Relaxed structures from a DFT study of an O vacancy near the interface of SiO2 on Si(001) (model 3)

They can include metastable forms and reference structures, such as a clean host or a free molecule. Learned potentials proposed many of the starting structures, and made any amorphous part.

A reaction's end (H8O69Si133), relaxed in r2SCAN:
210
Lattice="10.8886 0 0 0 10.8886 0 0.5359 0.1607 30.0152" pbc="T T T"
O 2.845 8.217 0.19
O 8.372 2.743 0.276
Si 1.308 1.27 0.745
Si 4.39 4.153 0.692
Si 1.699 7.133 0.675
Si 9.161 9.123 0.738
Si 3.947 9.348 0.681
Si 7.268 1.64 0.821
Si 7.478 7.392 0.767
Si 9.514 3.768 0.894
Si 2.825 5.433 1.915
Si 2.841 0.044 2.025
Si 8.365 5.536 1.965
Si 0.102 8.239 1.992
Si 5.604 8.216 1.954
Si 5.688 2.82 2.098
Si 8.305 10.864 2.092
Si 0.07 2.578 2.238
Si 4.245 6.781 3.292
Si 4.247 1.406 3.353
Si 1.499 4.081 3.356
Si 7.015 4.198 3.418
Si 9.732 6.807 3.389
Si 1.463 9.579 3.385
Si 6.858 9.576 3.414
Si 9.628 1.248 3.554
Si 2.871 2.743 4.718
Si 0.165 5.434 4.748
Si 5.578 5.484 4.742
Si 2.861 8.157 4.657
Si 8.289 8.175 4.697
Si 5.545 0.044 4.772
Si 8.298 2.742 4.772
Si 0.145 10.841 4.851
Si 1.51 1.377 6.103
Si 6.921 1.391 6.118
Si 4.226 4.099 6.086
Si 9.686 4.076 6.108
Si 1.527 6.808 6.074
Si 6.941 6.835 6.093
Si 4.184 9.523 6.07
Si 9.633 9.485 6.129
Si 2.866 5.449 7.45
Si 8.297 5.439 7.427
Si 11.018 8.129 7.442
Si 5.562 8.186 7.44
Si 2.841 10.88 7.443
Si 0.142 2.712 7.468
Si 5.563 2.739 7.458
Si 8.285 10.891 7.456
Si 4.197 1.365 8.783
Si 9.653 1.35 8.822
Si 1.508 4.071 8.805
Si 6.944 4.086 8.8
Si 4.221 6.812 8.814
Si 9.662 6.771 8.795
Si 1.471 9.512 8.789
Si 6.909 9.543 8.81
Si 11.012 5.402 10.144
Si 8.278 8.137 10.115
Si 5.538 10.918 10.147
Si 2.863 2.709 10.166
Si 8.283 2.719 10.171
Si 5.588 5.435 10.156
Si 2.831 8.168 10.155
Si 11.011 10.857 10.162
Si 1.502 1.33 11.504
Si 6.873 1.387 11.52
Si 4.24 4.071 11.521
Si 9.664 4.061 11.529
Si 1.486 6.753 11.485
Si 6.946 6.787 11.513
Si 9.62 9.479 11.478
Si 4.174 9.569 11.499
Si 11.033 2.673 12.844
Si 10.952 8.059 12.803
Si 5.546 8.185 12.778
Si 8.209 10.836 12.779
Si 2.878 5.425 12.852
Si 8.301 5.418 12.895
Si 2.83 10.893 12.927
Si 5.557 2.747 12.962
Si 9.578 1.291 14.074
Si 1.414 9.401 14.11
Si 1.544 4.019 14.186
Si 4.219 6.871 14.164
Si 6.87 9.497 14.177
Si 4.189 1.377 14.341
Si 6.954 4.124 14.326
Si 9.652 6.752 14.286
Si 10.865 10.706 15.37
Si 8.358 2.651 15.548
Si 11.084 5.347 15.546
Si 2.779 8.147 15.527
Si 8.243 8.174 15.548
Si 5.696 5.724 15.57
Si 5.562 10.841 15.606
Si 3.029 2.937 15.706
O 1.069 0.801 16.097
Si 10.134 3.596 16.763
Si 4.171 4.598 16.818
Si 7.227 1.065 16.864
Si 1.74 6.516 16.876
Si 3.997 9.607 16.873
Si 9.374 9.697 16.865
Si 6.844 7.12 17.09
Si 0.834 1.952 17.212
O 2.346 2.555 17.206
O 2.973 5.57 17.402
O 8.323 10.848 17.396
H 3.105 10.565 17.583
O 4.946 3.928 18.079
O 6.602 1.834 18.157
H 9.87 4.002 18.158
O 0.976 7.097 18.193
O 9.929 8.913 18.195
O 7.58 4.265 18.425
Si 5.38 8.52 18.371
O 11.211 1.194 18.547
Si 6.289 3.316 18.725
Si 7.869 5.852 18.774
O 9.421 6.376 18.94
Si 10.518 7.588 18.93
O 6.045 9.788 19.208
O 4.74 7.548 19.535
Si 10.959 1.205 20.139
O 7.137 5.954 20.199
O 5.951 3.149 20.287
O 10.957 8.046 20.423
O 9.371 1.202 20.523
O 4.701 0.84 20.619
O 0.765 2.543 20.688
Si 5.674 10.441 20.654
O 0.685 10.697 20.715
O 3.348 3.035 20.91
Si 4.798 2.38 21.122
Si 4.601 7.723 21.149
O 7.038 10.96 21.336
O 1.644 4.962 21.39
Si 10.876 9.374 21.35
Si 1.883 3.345 21.529
O 3.086 7.294 21.541
O 4.905 9.284 21.502
Si 8.603 0.258 21.608
O 9.297 9.685 21.565
Si 7.064 6.03 21.821
O 5.662 6.857 22.019
H 8.314 6.697 22.155
Si 2.34 6.088 22.325
O 6.969 4.578 22.559
O 5.267 2.517 22.668
O 0.691 9.111 22.776
O 1.701 2.805 23.04
O 8.796 0.895 23.076
O 3.503 5.296 23.128
O 1.272 6.66 23.397
Si 6.229 3.507 23.524
H 2.112 3.265 23.779
Si 0.53 7.994 23.931
H 6.538 7.633 24.174
O 9.844 7.711 24.151
O 7.226 6.966 24.258
O 7.252 2.576 24.363
Si 8.14 1.235 24.504
O 5.35 4.296 24.632
Si 3.986 5.143 24.651
O 7.266 10.834 25.006
Si 8.588 7.313 25.076
O 2.784 4.292 25.343
O 4.197 6.606 25.303
O 1.187 8.494 25.315
O 9.34 1.531 25.541
H 2.641 10.547 25.61
O 8.978 5.912 25.78
O 5.639 8.817 25.765
O 0.752 2.772 26.132
O 8.235 8.568 26.06
Si 7.017 9.649 26.088
Si 2.072 9.403 26.33
Si 4.623 7.705 26.413
Si 2.008 3.664 26.611
Si 10.189 2.279 26.682
O 3.292 8.477 26.914
O 9.4 3.623 27.155
Si 8.996 5.193 27.219
O 3.04 2.709 27.404
O 5.197 4.238 27.456
O 1.541 4.895 27.537
O 1.13 9.947 27.532
O 6.915 10.316 27.545
O 5.384 6.902 27.606
O 5.298 1.522 27.775
O 10.424 1.194 27.869
O 7.541 5.337 27.883
Si 4.5 2.896 28.061
O 10.089 6.031 28.089
Si 5.969 5.493 28.158
Si 6.092 0.351 28.573
Si 11.076 10.763 28.565
Si 0.615 5.529 28.693
O 9.952 9.758 29.178
O 1.454 6.731 29.358
H 7.704 7.323 29.352
O 5.062 10.282 29.37
O 7.153 1.073 29.535
O 4.39 3.167 29.653
O 11.121 4.371 29.749
H 2.369 2.398 29.8
O 5.726 5.411 29.763
O 1.02 0.32 29.874

A reaction's end (H8O69Si133), relaxed in r2SCAN:
210
Lattice="10.8886 0 0 0 10.8886 0 0.5359 0.1607 30.0152" pbc="T T T"
O 2.795 8.164 0.104
O 8.292 2.674 0.214
Si 4.393 4.077 0.594
Si 1.632 7.076 0.556
Si 3.927 9.281 0.57
Si 1.273 1.268 0.689
Si 7.229 1.515 0.721
Si 9.124 9.075 0.737
Si 9.399 3.756 0.794
Si 7.44 7.351 0.759
Si 2.806 5.388 1.807
Si 2.83 0.01 1.926
Si 0.085 8.182 1.946
Si 5.561 8.189 1.921
Si 5.667 2.738 2.02
Si 8.308 5.493 1.96
Si 10.918 2.611 2.138
Si 8.283 10.824 2.08
Si 4.206 6.739 3.238
Si 4.218 1.362 3.304
Si 1.479 4.071 3.297
Si 1.456 9.548 3.319
Si 6.968 4.132 3.381
Si 9.709 6.768 3.362
Si 6.827 9.545 3.395
Si 9.622 1.255 3.492
Si 2.848 8.136 4.622
Si 2.849 2.721 4.672
Si 8.289 2.72 4.748
Si 0.162 5.417 4.726
Si 5.548 5.448 4.705
Si 8.274 8.15 4.679
Si 5.525 0.026 4.755
Si 0.143 10.834 4.791
Si 1.5 1.36 6.08
Si 6.913 1.377 6.105
Si 4.204 4.077 6.067
Si 9.679 4.06 6.093
Si 1.519 6.801 6.061
Si 6.925 6.803 6.072
Si 4.171 9.501 6.057
Si 9.631 9.483 6.098
Si 2.864 5.445 7.446
Si 8.299 5.43 7.427
Si 0.132 8.136 7.434
Si 5.561 8.171 7.435
Si 2.838 10.873 7.438
Si 8.289 10.886 7.45
Si 0.141 2.703 7.463
Si 5.563 2.737 7.454
Si 9.656 1.349 8.835
Si 4.202 1.361 8.788
Si 1.509 4.07 8.811
Si 6.946 4.084 8.818
Si 4.224 6.807 8.829
Si 9.67 6.775 8.797
Si 1.474 9.515 8.806
Si 6.915 9.537 8.811
Si 8.294 8.145 10.13
Si 2.879 2.719 10.179
Si 8.296 2.724 10.203
Si 5.603 5.447 10.19
Si 11.033 5.418 10.166
Si 2.848 8.178 10.184
Si 5.553 10.923 10.164
Si 11.022 10.869 10.191
Si 1.526 1.348 11.535
Si 1.511 6.767 11.533
Si 9.629 9.486 11.511
Si 4.2 9.581 11.541
Si 6.884 1.39 11.562
Si 4.253 4.077 11.557
Si 9.685 4.083 11.562
Si 6.97 6.811 11.552
Si 5.593 8.223 12.844
Si 8.22 10.836 12.832
Si 11.075 2.709 12.883
Si 2.924 5.451 12.914
Si 8.335 5.454 12.943
Si 10.974 8.085 12.853
Si 5.575 2.765 13.015
Si 2.865 10.922 12.973
Si 9.611 1.308 14.083
Si 4.301 6.889 14.241
Si 1.449 9.43 14.158
Si 1.583 4.058 14.257
Si 6.896 9.527 14.299
Si 4.219 1.401 14.424
Si 6.982 4.162 14.371
Si 9.679 6.793 14.36
Si 10.903 10.757 15.408
Si 8.394 2.673 15.548
Si 11.121 5.392 15.624
Si 2.833 8.171 15.561
Si 5.797 5.772 15.699
Si 8.285 8.2 15.682
Si 5.59 10.893 15.745
Si 3.075 2.985 15.794
O 1.083 0.904 16.104
Si 10.118 3.65 16.81
Si 4.252 4.64 16.915
Si 1.809 6.561 16.936
Si 9.428 9.772 16.939
Si 7.29 1.168 16.97
Si 4.019 9.595 16.97
Si 0.84 2.015 17.258
O 2.354 2.616 17.281
Si 6.96 7.139 17.324
O 3.04 5.615 17.476
O 8.375 10.924 17.479
H 3.1 10.529 17.68
O 5.064 4.037 18.194
H 9.697 4.037 18.169
O 6.817 2.046 18.268
O 1.093 7.209 18.251
O 10.018 9.01 18.27
Si 5.43 8.526 18.477
O 0.341 1.198 18.567
Si 6.363 3.446 18.944
O 7.598 4.505 19.025
Si 10.652 7.708 19.011
O 9.594 6.472 19.08
Si 8.01 6.075 19.265
O 6.004 9.866 19.269
O 4.966 7.506 19.695
Si 10.954 1.287 20.152
O 5.894 3.144 20.444
O 9.366 1.268 20.527
O 11.104 8.193 20.491
O 0.699 2.687 20.629
Si 5.673 10.472 20.74
O 4.656 0.836 20.761
O 7.716 6.405 20.843
O 0.726 10.85 20.827
O 3.291 3.029 21.001
Si 4.736 2.378 21.255
Si 4.725 7.717 21.297
O 7.056 0.122 21.353
O 1.619 5.041 21.369
Si 10.948 9.499 21.437
Si 1.818 3.412 21.537
Si 8.614 0.326 21.626
O 3.181 7.298 21.57
O 4.988 9.289 21.614
O 9.354 9.774 21.62
H 10.461 5.201 22.005
H 9.475 4.075 22.338
Si 2.387 6.116 22.325
O 5.692 6.865 22.276
Si 7.19 6.181 22.396
O 9.659 5.005 22.506
O 6.96 4.587 22.734
O 5.196 2.532 22.801
O 0.744 9.204 22.864
O 1.505 2.887 23.028
O 8.761 1.021 23.071
O 3.478 5.213 23.108
O 1.348 6.716 23.395
Si 6.181 3.503 23.655
H 1.924 3.287 23.799
O 9.852 7.623 23.948
Si 0.52 8 23.926
Si 8.411 7.045 24.402
Si 8.057 1.187 24.514
O 7.182 2.548 24.491
O 5.292 4.33 24.725
Si 3.878 5.087 24.661
O 7.136 10.768 24.845
O 2.684 4.179 25.291
O 3.972 6.553 25.311
O 8.646 5.754 25.396
O 7.779 8.252 25.355
O 1.032 8.446 25.382
O 9.268 1.368 25.569
H 2.607 10.42 25.618
O 5.323 8.832 25.724
Si 6.817 9.485 25.807
O 0.715 2.652 26.169
Si 4.444 7.644 26.411
Si 1.964 9.338 26.372
Si 2.003 3.524 26.607
Si 10.104 2.218 26.656
O 9.293 3.598 26.939
Si 8.92 5.186 26.889
O 3.111 8.354 27.003
O 3.115 2.578 27.299
O 6.938 10.106 27.325
O 5.287 4.108 27.4
O 5.302 6.807 27.519
O 1.036 9.987 27.528
O 1.615 4.738 27.591
O 10.165 6.006 27.574
O 5.377 1.389 27.697
O 7.564 5.405 27.745
O 10.301 1.208 27.918
Si 4.571 2.765 27.98
Si 5.985 5.43 28.058
Si 6.169 0.154 28.416
Si 0.526 5.516 28.498
Si 10.975 10.767 28.576
O 1.321 6.714 29.248
O 9.88 9.726 29.176
O 5.117 10.111 29.233
H 7.697 7.268 29.34
O 7.222 0.853 29.427
O 4.417 3.058 29.57
O 10.822 4.457 29.556
H 2.324 2.357 29.694
O 5.756 5.322 29.669
O 0.927 0.311 29.885

A reaction's end (H8O69Si133), relaxed in r2SCAN:
210
Lattice="10.8886 0 0 0 10.8886 0 0.5359 0.1607 30.0152" pbc="T T T"
O 2.826 8.209 0.204
O 8.349 2.738 0.292
Si 4.383 4.137 0.724
Si 1.676 7.124 0.677
Si 9.156 9.125 0.745
Si 3.929 9.34 0.688
Si 1.302 1.28 0.756
Si 7.469 7.397 0.775
Si 7.253 1.636 0.854
Si 9.487 3.777 0.886
Si 2.807 5.427 1.922
Si 2.831 0.044 2.033
Si 8.348 5.537 1.976
Si 0.09 8.234 2.003
Si 5.591 8.214 1.96
Si 5.678 2.813 2.134
Si 8.3 10.86 2.109
Si 0.055 2.592 2.232
Si 4.232 6.777 3.298
Si 4.235 1.395 3.373
Si 1.486 4.079 3.366
Si 7.007 4.2 3.438
Si 9.72 6.802 3.4
Si 1.453 9.576 3.392
Si 6.849 9.57 3.424
Si 9.624 1.254 3.558
Si 2.856 2.736 4.729
Si 2.851 8.152 4.665
Si 8.277 8.168 4.707
Si 5.535 0.033 4.787
Si 8.29 2.738 4.784
Si 0.153 5.428 4.759
Si 5.564 5.482 4.754
Si 0.136 10.84 4.856
Si 1.499 1.37 6.115
Si 6.912 1.385 6.127
Si 4.213 4.092 6.094
Si 9.677 4.069 6.121
Si 1.516 6.803 6.082
Si 6.929 6.829 6.104
Si 4.173 9.513 6.082
Si 9.622 9.481 6.134
Si 8.285 5.431 7.437
Si 11.006 8.122 7.447
Si 5.551 2.731 7.465
Si 11.02 2.703 7.48
Si 2.853 5.441 7.458
Si 5.55 8.176 7.453
Si 2.83 10.87 7.453
Si 8.274 10.882 7.464
Si 9.642 1.339 8.832
Si 4.188 1.355 8.792
Si 1.498 4.061 8.815
Si 6.933 4.074 8.807
Si 4.209 6.8 8.824
Si 9.651 6.763 8.802
Si 1.46 9.501 8.797
Si 6.899 9.533 8.819
Si 8.267 8.126 10.125
Si 2.852 2.697 10.175
Si 8.271 2.706 10.179
Si 5.576 5.421 10.164
Si 11 5.391 10.151
Si 2.819 8.156 10.163
Si 10.999 10.844 10.17
Si 5.527 10.906 10.156
Si 1.492 1.314 11.511
Si 6.864 1.372 11.53
Si 9.654 4.046 11.535
Si 4.231 4.055 11.529
Si 1.474 6.739 11.493
Si 6.936 6.771 11.52
Si 9.61 9.465 11.488
Si 4.163 9.555 11.505
Si 11.021 2.655 12.849
Si 10.941 8.044 12.813
Si 5.535 8.169 12.784
Si 8.201 10.822 12.79
Si 2.866 5.409 12.857
Si 8.29 5.4 12.901
Si 2.819 10.876 12.934
Si 5.547 2.729 12.97
Si 9.571 1.274 14.088
Si 1.404 9.385 14.12
Si 1.535 3.998 14.188
Si 4.208 6.854 14.167
Si 6.861 9.479 14.183
Si 4.181 1.355 14.348
Si 6.947 4.103 14.333
Si 9.642 6.732 14.292
Si 10.856 10.685 15.385
Si 11.075 5.322 15.547
Si 2.772 8.129 15.533
Si 8.349 2.631 15.562
Si 5.683 5.702 15.568
Si 8.231 8.153 15.553
Si 5.553 10.819 15.615
Si 3.019 2.916 15.709
O 1.058 0.767 16.132
Si 10.129 3.574 16.773
Si 4.163 4.574 16.819
Si 7.218 1.04 16.874
Si 1.733 6.49 16.871
Si 3.99 9.584 16.885
Si 9.362 9.67 16.874
Si 6.826 7.098 17.085
Si 0.83 1.933 17.232
O 2.341 2.537 17.211
O 2.966 5.547 17.404
O 8.314 10.824 17.408
H 3.099 10.541 17.598
O 4.939 3.903 18.08
O 6.589 1.801 18.172
H 9.874 3.989 18.166
O 0.963 7.063 18.187
O 9.919 8.886 18.205
O 7.577 4.228 18.412
Si 5.366 8.489 18.385
O 0.333 1.198 18.585
Si 6.28 3.288 18.726
Si 7.857 5.818 18.748
O 9.402 6.351 18.942
Si 10.509 7.553 18.927
O 6.04 9.751 19.227
O 4.72 7.519 19.547
Si 10.963 1.167 20.174
O 7.092 5.917 20.161
O 5.949 3.14 20.293
O 10.963 7.998 20.421
O 9.372 1.122 20.544
O 4.729 0.82 20.647
Si 5.67 10.4 20.677
O 0.69 10.647 20.72
O 0.755 2.491 20.771
O 3.344 2.997 20.921
Si 4.804 2.365 21.138
Si 4.581 7.691 21.163
Si 10.907 9.317 21.358
O 7.048 10.87 21.367
O 1.645 4.908 21.48
O 4.873 9.255 21.51
Si 8.611 0.179 21.633
Si 1.894 3.291 21.588
O 3.075 7.244 21.558
O 9.311 9.596 21.588
Si 7.032 5.992 21.77
O 5.658 6.827 22.017
H 8.57 7.618 21.953
O 8.404 6.71 22.233
Si 2.361 6.046 22.386
O 6.986 4.586 22.575
O 5.277 2.525 22.68
O 0.728 9.06 22.773
O 8.82 0.813 23.094
O 1.773 2.727 23.095
O 3.553 5.276 23.166
Si 6.259 3.494 23.535
O 1.328 6.639 23.478
H 2.183 3.194 23.829
Si 0.634 8.007 23.997
H 7.423 7.341 24.247
O 7.292 2.544 24.335
O 9.982 7.758 24.362
Si 8.166 1.195 24.516
O 5.41 4.292 24.661
Si 4.033 5.126 24.693
O 7.289 10.815 25.044
Si 8.603 7.373 25.098
O 1.391 8.586 25.288
O 2.835 4.255 25.369
O 4.231 6.576 25.365
O 9.381 1.51 25.527
O 8.775 5.891 25.752
O 5.666 8.805 25.824
H 2.821 10.608 25.801
O 0.781 2.765 26.143
Si 7.039 9.631 26.135
O 8.27 8.57 26.172
Si 2.191 9.433 26.412
Si 4.675 7.683 26.464
Si 2.039 3.647 26.633
Si 10.212 2.268 26.674
O 3.351 8.444 27.009
O 9.407 3.615 27.108
Si 8.975 5.178 27.184
O 3.055 2.688 27.437
O 5.218 4.223 27.493
O 1.586 4.883 27.559
O 5.458 6.875 27.64
O 1.162 9.934 27.565
O 6.936 10.323 27.583
O 5.309 1.512 27.793
O 10.441 1.187 27.866
O 7.582 5.269 27.984
O 10.125 6.04 27.954
Si 4.514 2.882 28.091
Si 6.005 5.463 28.209
Si 6.088 0.339 28.598
Si 11.089 10.758 28.574
Si 0.604 5.535 28.658
O 9.96 9.757 29.187
O 1.42 6.734 29.36
H 7.702 7.324 29.36
O 5.042 10.269 29.375
O 7.124 1.06 29.586
O 4.401 3.144 29.684
O 11.049 4.394 29.708
H 2.359 2.41 29.81
O 5.73 5.394 29.809
O 1.018 0.326 29.89

A reaction's end (H8O69Si133), relaxed in HSE06:
210
Lattice="10.8886 0 0 0 10.8886 0 0.5359 0.1607 30.0152" pbc="T T T"
O 2.801 8.158 0.137
O 8.29 2.676 0.25
Si 4.4 4.085 0.61
Si 1.64 7.07 0.582
Si 3.93 9.276 0.599
Si 1.278 1.26 0.71
Si 7.228 1.515 0.744
Si 9.397 3.755 0.823
Si 7.451 7.352 0.796
Si 9.135 9.079 0.762
Si 2.818 5.391 1.833
Si 5.566 8.187 1.946
Si 5.664 2.737 2.036
Si 8.311 5.491 1.992
Si 0.089 8.177 1.967
Si 2.824 10.887 1.952
Si 8.285 10.824 2.099
Si 10.923 2.607 2.155
Si 4.216 1.358 3.318
Si 1.484 4.069 3.311
Si 4.212 6.74 3.261
Si 1.456 9.54 3.342
Si 6.965 4.129 3.4
Si 9.713 6.767 3.383
Si 6.83 9.545 3.412
Si 9.625 1.254 3.508
Si 2.851 8.133 4.638
Si 2.851 2.719 4.684
Si 0.167 5.415 4.738
Si 5.55 5.446 4.721
Si 8.276 8.149 4.69
Si 5.526 0.026 4.765
Si 8.289 2.719 4.76
Si 0.143 10.832 4.805
Si 1.501 1.359 6.088
Si 6.914 1.376 6.113
Si 4.203 4.075 6.076
Si 9.681 4.059 6.098
Si 1.521 6.798 6.071
Si 6.927 6.803 6.081
Si 4.173 9.501 6.066
Si 9.63 9.482 6.107
Si 8.301 5.429 7.429
Si 0.132 8.134 7.436
Si 5.562 8.17 7.439
Si 2.839 10.872 7.442
Si 0.141 2.702 7.466
Si 5.564 2.736 7.457
Si 2.865 5.443 7.452
Si 8.289 10.885 7.453
Si 9.655 1.349 8.833
Si 4.203 1.361 8.786
Si 1.508 4.069 8.811
Si 6.947 4.084 8.816
Si 4.224 6.807 8.828
Si 9.67 6.774 8.795
Si 1.474 9.513 8.804
Si 6.915 9.537 8.811
Si 8.294 8.144 10.123
Si 2.879 2.718 10.172
Si 8.294 2.723 10.197
Si 5.603 5.447 10.182
Si 11.033 5.42 10.161
Si 2.846 8.178 10.179
Si 5.552 10.923 10.159
Si 11.021 10.868 10.184
Si 1.526 1.346 11.522
Si 4.253 4.077 11.545
Si 9.682 4.085 11.549
Si 1.509 6.767 11.526
Si 6.968 6.812 11.54
Si 9.629 9.486 11.5
Si 4.196 9.582 11.529
Si 6.882 1.39 11.555
Si 10.972 8.088 12.842
Si 5.588 8.222 12.827
Si 8.219 10.832 12.818
Si 11.073 2.709 12.86
Si 2.925 5.451 12.899
Si 8.332 5.454 12.925
Si 5.571 2.767 13.001
Si 2.863 10.922 12.958
Si 9.613 1.31 14.059
Si 1.448 9.434 14.144
Si 1.579 4.056 14.23
Si 4.299 6.89 14.223
Si 9.671 6.795 14.339
Si 6.889 9.524 14.278
Si 4.213 1.4 14.405
Si 6.976 4.166 14.35
Si 10.894 10.758 15.387
Si 8.392 2.674 15.512
Si 2.834 8.171 15.541
Si 11.119 5.393 15.587
Si 5.792 5.773 15.681
Si 8.266 8.19 15.662
Si 5.587 10.893 15.72
Si 3.062 2.982 15.77
O 1.062 0.889 16.115
Si 10.112 3.656 16.768
Si 7.288 1.172 16.934
Si 4.242 4.638 16.887
Si 1.802 6.558 16.904
Si 4.023 9.594 16.949
Si 9.411 9.767 16.902
Si 0.827 2.024 17.243
O 2.341 2.618 17.251
Si 6.948 7.136 17.314
O 3.03 5.612 17.44
O 8.367 10.925 17.437
H 3.103 10.53 17.652
H 9.678 4.059 18.118
O 6.815 2.059 18.222
O 5.061 4.039 18.161
O 1.074 7.201 18.212
O 10.011 9.004 18.224
Si 5.423 8.528 18.465
O 11.215 1.248 18.572
Si 6.357 3.448 18.913
O 7.588 4.508 19.003
Si 10.642 7.712 18.975
O 9.581 6.482 19.062
Si 8.003 6.073 19.256
O 5.993 9.865 19.256
O 4.961 7.512 19.685
Si 10.951 1.304 20.157
O 5.886 3.138 20.409
O 11.106 8.21 20.445
O 9.368 1.279 20.544
O 0.701 2.689 20.659
Si 5.672 10.469 20.728
O 4.66 0.834 20.751
O 7.725 6.387 20.838
O 0.725 10.856 20.803
O 3.294 3.027 20.999
Si 4.74 2.376 21.236
Si 4.732 7.718 21.288
O 7.06 10.998 21.333
O 1.624 5.033 21.402
Si 10.948 9.503 21.403
Si 8.614 0.317 21.62
Si 1.83 3.406 21.556
O 3.197 7.282 21.568
O 4.982 9.291 21.601
O 9.357 9.771 21.59
H 10.453 5.181 22.022
Si 2.397 6.118 22.34
O 5.714 6.885 22.262
H 9.468 4.065 22.374
Si 7.201 6.184 22.393
O 9.648 4.996 22.515
O 6.945 4.601 22.748
O 5.21 2.531 22.775
O 0.739 9.204 22.829
O 1.538 2.868 23.044
O 8.751 0.982 23.077
O 3.481 5.222 23.131
O 1.362 6.739 23.398
Si 6.176 3.497 23.648
H 1.944 3.276 23.814
Si 0.528 8.022 23.914
O 9.863 7.637 23.96
Si 8.425 7.058 24.412
Si 8.056 1.182 24.516
O 7.184 2.541 24.469
O 5.275 4.288 24.731
Si 3.879 5.076 24.68
O 7.132 10.776 24.877
O 2.674 4.187 25.311
O 4.001 6.535 25.332
O 8.661 5.777 25.416
O 7.785 8.266 25.355
O 1.048 8.497 25.356
O 9.271 1.386 25.559
O 5.333 8.822 25.748
H 2.634 10.449 25.661
Si 6.819 9.488 25.829
O 0.72 2.648 26.188
Si 4.451 7.635 26.428
Si 1.974 9.352 26.378
Si 2.002 3.525 26.626
Si 10.104 2.218 26.658
O 9.302 3.605 26.94
Si 8.929 5.192 26.902
O 3.108 8.345 26.994
O 3.124 2.59 27.314
O 6.926 10.108 27.347
O 5.305 4.104 27.42
O 5.3 6.801 27.543
O 1.035 9.977 27.537
O 1.605 4.726 27.617
O 10.17 6.002 27.601
O 5.37 1.39 27.735
O 7.57 5.411 27.752
O 10.291 1.191 27.906
Si 4.575 2.773 28.002
Si 5.995 5.429 28.076
Si 6.167 0.155 28.444
Si 0.527 5.51 28.526
Si 10.977 10.765 28.581
O 9.893 9.726 29.202
O 1.332 6.696 29.28
O 5.123 10.114 29.27
H 7.714 7.257 29.379
O 7.22 0.855 29.451
O 4.41 3.08 29.585
O 10.815 4.463 29.587
H 2.363 2.352 29.739
O 5.77 5.32 29.685
O 0.932 0.331 29.877
